DFT results

fluorite-type CoSi2, ε_biax = -4.5% in the (001) plane, all other strains zero | LDA | electronic DOS in a window of about ±0.2 eV centered on the Fermi energy 0.300 states/eV per atom | Fermi velocity averaged over the Fermi surface 8.109 10⁵ m/s | strain energy 78.09 meV/atom | mean in-plane stress (negative in compression) -25.14 GPa
orthorhombic TiNbVN3 (space group Imm2, #44) | LDA | electronic DOS in a window of about ±0.2 eV centered on the Fermi energy 0.549 states/eV per atom
HfMo3N4 (space group P2/m), +6.75% shear strain between [001] and [010] | r2SCAN | electronic DOS in a window of about ±0.2 eV centered on the Fermi energy 0.409 states/eV per atom | strain energy 35.69 meV/atom | shear stress 16.19 GPa
tetragonal RuNiSi2 (space group P4/mmm, #123), under an applied pressure of 1.5 GPa | PBEsol | electronic DOS in a window of about ±0.2 eV centered on the Fermi energy 0.335 states/eV per atom | Fermi velocity averaged over the Fermi surface 4.818 10⁵ m/s
rhombohedral Sm2YCdZn4 (space group R-3m, #166), uniaxially strained by -2% along [0001] | LDA | electronic DOS in a window of about ±0.2 eV centered on the Fermi energy 2.403 states/eV per atom | electron spin polarization in an energy window around EF 76.70 % | max. atomic spin moment ms 5.446 μB | strain energy 2.877 meV/atom | σ (uniaxial, tension positive) -2.349 GPa
rhombohedral PbSiSe3 (space group R3m, #160), (0001)-plane biaxial strain: +0.8% | rev-vdW-DF2 | electronic DOS in a window of about ±0.2 eV centered on the Fermi energy 0.279 states/eV per atom | strain energy 0.975 meV/atom | mean in-plane stress (negative in compression) 0.384 GPa
trigonal Pt2NiCu3 (space group P-3m1, #164), (0001)-plane biaxial strain: +2% | r2SCAN | electronic DOS in a window of about ±0.2 eV centered on the Fermi energy 0.607 states/eV per atom | electron spin polarization in an energy window around EF -42.08 % | max. atomic spin moment ms 1.035 μB
orthorhombic TiNbCu4 (space group Amm2, #38), ε_biax = +1% in the (001) plane, all other strains zero | PBEsol | electronic DOS in a window of about ±0.2 eV centered on the Fermi energy 0.645 states/eV per atom | strain energy 2.494 meV/atom | mean in-plane stress (negative in compression) 3.317 GPa
monoclinic ZrWS4 (space group P2/m, #10) | optB88-vdW | electronic DOS in a window of about ±0.2 eV centered on the Fermi energy 0.587 states/eV per atom
rhombohedral CdNiTe2 (space group R-3m, #166), constrained to the MnNiTe2 lattice | vdW-DF | electronic DOS in a window of about ±0.2 eV centered on the Fermi energy 0.625 states/eV per atom | Fermi velocity averaged over the Fermi surface 5.457 10⁵ m/s
tetragonal Sr2NbTiO6 (space group P4/mmm, #123) | LAK | electronic DOS in a window of about ±0.2 eV centered on the Fermi energy 0.199 states/eV per atom
tetragonal ordered Si0.5Sn0.5 (space group I-4m2, #119), under an applied pressure of 6 GPa | PBEsol | electronic DOS in a window of about ±0.2 eV centered on the Fermi energy 0.376 states/eV per atom | Fermi velocity averaged over the Fermi surface 13.02 10⁵ m/s
NbW2S3Se3, 2D sheet | rVV10 | electronic DOS in a window of about ±0.2 eV centered on the Fermi energy 0.463 states/eV per atom
Cs (space group Im-3m), +1.5% biaxial strain in the (111) plane | PBE+SOC | electronic DOS in a window of about ±0.2 eV centered on the Fermi energy 0.907 states/eV per atom | Fermi velocity averaged over the Fermi surface 6.936 10⁵ m/s | strain energy 1.430 meV/atom | mean in-plane stress (negative in compression) 0.188 GPa
Li2Co3Ni3C2 (space group P-4m2) | RPBE | electronic DOS in a window of about ±0.2 eV centered on the Fermi energy 0.722 states/eV per atom | electron spin polarization in an energy window around EF -50.50 % | max. atomic spin moment ms 0.525 μB
hexagonal TaWSe2Te2 (space group P-6m2, #187), (0001)-plane biaxial strain: -0.75% | LDA | electronic DOS in a window of about ±0.2 eV centered on the Fermi energy 0.811 states/eV per atom
rhombohedral Hg2AsI (space group R3m, #160) | PBEsol+D3 | electronic DOS in a window of about ±0.2 eV centered on the Fermi energy 0.090 states/eV per atom
WC-type NbN, under an applied pressure of 6 GPa | rSCAN | electronic DOS in a window of about ±0.2 eV centered on the Fermi energy 0.089 states/eV per atom
trigonal PdPt (space group P-3m1, #164) | PBE | electronic DOS in a window of about ±0.2 eV centered on the Fermi energy 2.090 states/eV per atom | Fermi velocity averaged over the Fermi surface 2.722 10⁵ m/s | direction-averaged Drude plasma frequency 6.547 eV | in-plane Drude plasma frequency 6.865 eV | intraband plasma energy for polarisation parallel to the c axis 5.862 eV | ρ0λ averaged over transport directions 4.469 10⁻¹⁶ Ω m²
PbTl2GeTe2, 2D sheet, -2.4% uniaxial strain along the shortest lattice vector | PBE (remark: doubtful) | electronic DOS in a window of about ±0.2 eV centered on the Fermi energy 0.034 states/eV per atom
orthorhombic AgCu4NiSn2 (space group Amm2, #38), ε_biax = +1% in the (100) plane, all other strains zero | PBEsol | electronic DOS in a window of about ±0.2 eV centered on the Fermi energy 0.393 states/eV per atom | mean in-plane stress (negative in compression) 2.528 GPa
tetragonal ordered Ba0.5Ca0.5NbO3 (space group P4/mmm, #123), (001)-plane biaxial strain: -4.5% | PBE (remark: doubtful) | electronic DOS in a window of about ±0.2 eV centered on the Fermi energy 0.239 states/eV per atom
trigonal Sr2In2AlPb (space group P3m1, #156) | optB88-vdW | electronic DOS in a window of about ±0.2 eV centered on the Fermi energy 0.563 states/eV per atom
CoPdNiSi6 (space group Imm2), +1.6% uniaxial strain along [010] | PBEsol+SOC | electronic DOS in a window of about ±0.2 eV centered on the Fermi energy 0.179 states/eV per atom
trigonal NbWS2Te2 (space group P3m1, #156), uniaxially strained by +0.5% along [1-100] | PBE+D3(BJ) | electronic DOS in a window of about ±0.2 eV centered on the Fermi energy 0.639 states/eV per atom | strain energy 0.231 meV/atom | σ (uniaxial, tension positive) 0.715 GPa
AgAu2Sn (space group F-43m), on the lattice of AgPd2Sn | LDA | electronic DOS in a window of about ±0.2 eV centered on the Fermi energy 0.251 states/eV per atom | Fermi velocity averaged over the Fermi surface 9.627 10⁵ m/s
cubic NaBi2 (space group Fd-3m, #227) | PBE (remark: doubtful) | electronic DOS in a window of about ±0.2 eV centered on the Fermi energy 0.637 states/eV per atom
trigonal AlTiO3 (space group P3m1, #156), constrained to the AlYO3 lattice | PBE+D3(BJ) | electronic DOS in a window of about ±0.2 eV centered on the Fermi energy 0.668 states/eV per atom | electron spin polarization in an energy window around EF 92.71 % | max. atomic spin moment ms 0.825 μB
face-centered cubic Au | PW91 | electronic DOS in a window of about ±0.2 eV centered on the Fermi energy 0.276 states/eV per atom | Fermi velocity averaged over the Fermi surface 13.64 10⁵ m/s
tetragonal LiAu2Sb2 (space group I4/mmm, #139), under an applied pressure of 1 GPa | PBE | electronic DOS in a window of about ±0.2 eV centered on the Fermi energy 0.296 states/eV per atom
orthorhombic TaMn3Zn4 (space group Cmmm, #65) | PBE | electronic DOS in a window of about ±0.2 eV centered on the Fermi energy 0.631 states/eV per atom | electron spin polarization in an energy window around EF -14.28 % | max. atomic spin moment ms 2.945 μB
rhombohedral ordered Ta0.2Nb0.8N (space group R-3m, #166), under an applied pressure of 4 GPa | r²SCAN+rVV10 | electronic DOS in a window of about ±0.2 eV centered on the Fermi energy 0.463 states/eV per atom